At the HSE level, INaO2Tl4 (C2/c, monoclinic) shows a calculated least direct gap of 1.45 eV.
According to HSE, KOH·2H2O (I4mm) has a calculated least direct gap of 7.07 eV.
At the HSE level, ScZr2Br2Cl5 (C2) shows a calculated least direct gap of 0.70 eV.
At the HSE level, AgBa2BrO3 (Cmcm, orthorhombic) shows a calculated least direct gap of 1.54 eV.
At the HSE level, αII-vanadyl phosphate shows a calculated least direct gap of 3.70 eV.
According to r²SCAN, B3Ga2O20P5 (C2, monoclinic) has a calculated least direct gap of 6.47 eV.
At the HSE level, Cl9Cs3La2 (P-3m1, trigonal) shows a calculated least direct gap of 5.92 eV.
According to r2SCAN+rVV10, zinc aluminum telluride (ZnAl2Te4) (I-42m, tetragonal) has a calculated least direct gap of 1.51 eV.
At the HSE06+D3 level, Bi2ClNbO5 (Cm, monoclinic) shows a calculated least direct gap of 4.36 eV, a density of 7.54 g/cm³ and an energy above competing phases of 74 meV/atom.
According to r2SCANh, CuLiMgS2 (P3m1, trigonal) has a calculated least direct gap of 2.74 eV, a density of 3.40 g/cm³ and an energy above competing phases of 26 meV/atom.
According to HSE, LaThVN4 (P21) has a calculated least direct gap of 2.68 eV.
According to HSE, H2I2P (C2, monoclinic) has a calculated least direct gap of 2.79 eV.